## FeAu4PdSb (P4/mmm)
HSE06 results
remark: not the ground state; doubtful: it includes the strain energy of another functional's geometry
formation energy: -0.08 eV/atom

## LaSnO2Br (I4mm)
PBEsol results
formation energy: -2.39 eV/atom

## ScNi6Zn (P-6m2)
OFR2 results
remark: doubtful: it includes the strain energy of another functional's geometry
formation energy: -0.20 eV/atom

## CdAuSn (F-43m)
PBEsol results
formation energy: -0.22 eV/atom

## Zr2Ta2C3 (C2/m)
r²SCAN results
formation energy: -0.90 eV/atom

## Ta3W2Ru (Cmmm)
r²SCAN results
remark: doubtful: it includes the strain energy of another functional's geometry
formation energy: -0.25 eV/atom

## ordered In0.5Al0.5P0.5Sb0.5 (P3m1)
PBEsol results
formation energy: -0.12 eV/atom

## Cu2InSn (Pmmn), initial space group Pmmn
HSE06 results
remark: doubtful: it includes the strain energy of another functional's geometry
formation energy: -0.01 eV/atom

## V2CrC2 (Cmc2_1)
PBEsol results
formation energy: -0.45 eV/atom

## SrTaAsO6 (P312)
HSE06 results
formation energy: -2.45 eV/atom

## CoVO3F (Cmc2_1)
PBE+U results
formation energy: -2.04 eV/atom

## NiCu4Ag4 (I4/mmm)
PBEsol results
formation energy: 0.13 eV/atom

## RbHgNO3Cl2 (P6_3/mmc)
LAK results
remark: doubtful: it includes the strain energy of another functional's geometry
formation energy: -0.97 eV/atom

## Sn4FeAl2O (P-3m1)
HSE06 results
remark: doubtful: it includes the strain energy of another functional's geometry
formation energy: 0.12 eV/atom

## SrZrTi2O7 (C2)
HSE06 results
formation energy: -3.35 eV/atom

## WTiSi2C4 (P3m1), P3m1 order with 10% unlike pairs
r²SCAN results
formation energy: -0.05 eV/atom